compound & space group & method & formation energy from the elements [eV per atom] & lab value \\
\hline
RbPaOCl4 & C2/m & r²SCAN+rVV10 & -2.62 & - \\
Ce2Y3PuS6 & C2/m & DFT-r2SCAN & -2.29 & - \\
NdPtSi & I4_1md, tetragonal & DFT-r2SCAN & -1.24 & - \\
H2O3Se & P2_12_12_1, orthorhombic & r²SCAN+rVV10 & -0.92 & formation enthalpy = -524.46 kJ/mol (298 K) \\
AsCLi3NiO7 & P2_1/m, monoclinic & r²SCAN+U & -1.85 & - \\
CuRhScY & F-43m, cubic & DFT-r2SCAN & -0.57 & - \\
Bi2Ca3In3Sn & P-62m, hexagonal & r²SCAN+rVV10 & -0.54 & - \\
CsMgScSe3 & P2_1/m, monoclinic & r²SCAN+rVV10 & -1.71 & - \\
BaCaPt2Sn4 & Amm2 & DFT-r2SCAN & -0.76 & - \\
Bi6Y5Zr & C2/m, monoclinic & r²SCAN+rVV10 & -1.00 & - \\
La2MnS6V & P2_1/c, monoclinic & DFT-r2SCAN & -1.79 & - \\
Np2PuRb2Te6 & C2/m, monoclinic & r²SCAN+rVV10 & -1.33 & - \\
AuBaGeMg2 & I4mm, tetragonal & DFT-r2SCAN & -0.62 & - \\
OsRhSc2 & Fm-3m, cubic & DFT-r2SCAN & -0.74 & - \\
Co2Zn & P-3m1, trigonal & DFT-r2SCAN & 0.03 & - \\
Ga2Sr2Zn3 & C2/m, monoclinic & DFT-r2SCAN & -0.33 & - \\